First-principles data

r2SCAN on r2SCAN+rVV10 geometries run on free-standing (112) slab of tetragonal (P42/nmc) Hf0.5Zr0.5O2 with 8 cation layers, indices defined for lattice constants 3.6, 3.6, 5.2 Å, hafnium and zirconium occupying alternate planes, double-sided adsorption with 5 H2O per side in a 37 Å² cell (remark: not checked against measurements; the film left that phase as it relaxed, and what it became depends on the search; some molecules are loosely bound and turn easily; sensitive to the arrangement of H) finished: magnitude of the vacuum potential step across the slab = 0.01 eV
r2SCAN on r2SCAN+rVV10 geometries run on unsupported (-101) nanosheet comprising 8 cationic layers of m-ZrO2 (P21/c), each surface carrying 4 added H2O per 35 Å² (remark: not checked against measurements; some molecules are loosely bound and turn easily; sensitive to the arrangement of H) finished: magnitude of the vacuum potential step across the slab = 0.00 eV
r2SCAN+rVV10 run on unsupported (-101) nanosheet comprising 8 cationic layers of m-HfO2 (P21/c), each surface carrying 4 added H2O per 35 Å² (remark: not checked against measurements; some molecules are loosely bound and turn easily; sensitive to the arrangement of H) finished: magnitude of the vacuum potential step across the slab = 0.01 eV, ionisation energy minus that of the adsorbate-free film (taken from the bulk valence band edge, mean of both sides) = -0.94 eV